| Formula | Space group | Method | Result |
|---|---|---|---|
| Mn2TaSi | Fm-3m | r2SCAN | mean Mn Bader volume 11.5 Å3; mean Ta Bader volume 13.0 Å3; mean Si Bader volume 13.6 Å3 |
| K2CaP2O7 | P21/c | r2SCAN | mean K Bader volume 19.5 Å3; mean Ca Bader volume 11.8 Å3; mean P Bader volume 2.9 Å3; mean O Bader volume 16.9 Å3 |
| Y3Pt2AgIn3 | P-62m | r2SCAN | mean Y Bader volume 15.5 Å3; mean Pt Bader volume 29.1 Å3; mean Ag Bader volume 22.6 Å3; mean In Bader volume 23.6 Å3 |
| Ca5PbS6 | C2/m | r2SCAN | mean Ca Bader volume 13.5 Å3; mean Pb Bader volume 23.6 Å3; mean S Bader volume 32.4 Å3 |
| C16H16Se4 | P21/c | r2SCAN+rVV10 | mean C Bader volume 12.0 Å3; mean H Bader volume 6.2 Å3; mean Se Bader volume 28.9 Å3 |
| BaAgP | Cmcm | r2SCAN+rVV10 | mean Ba Bader volume 26.8 Å3; mean Ag Bader volume 24.8 Å3; mean P Bader volume 29.9 Å3 |
| Y3SiSe2 | Immm | r2SCAN | mean Y Bader volume 16.1 Å3; mean Si Bader volume 34.5 Å3; mean Se Bader volume 32.2 Å3 |
| Mg2Ir6B | Fm-3m | r2SCAN | mean Mg Bader volume 4.9 Å3; mean Ir Bader volume 18.4 Å3; mean B Bader volume 5.0 Å3 |
| LiAcPt2Sn2 | P-3m1 | r2SCAN | mean Li Bader volume 3.6 Å3; mean Ac Bader volume 26.0 Å3; mean Pt Bader volume 29.8 Å3; mean Sn Bader volume 22.9 Å3 |
| Ni3Al | Pmmn | r2SCAN | mean Ni Bader volume 13.0 Å3; mean Al Bader volume 5.1 Å3 |
| Sr2Pd2In3 | C2/m | r2SCAN | mean Sr Bader volume 20.8 Å3; mean Pd Bader volume 26.3 Å3; mean In Bader volume 27.5 Å3 |
| Hf2Co5AlB2 | P4/mbm | r2SCAN | mean Hf Bader volume 11.9 Å3; mean Co Bader volume 13.2 Å3; mean Al Bader volume 6.9 Å3; mean B Bader volume 8.2 Å3 |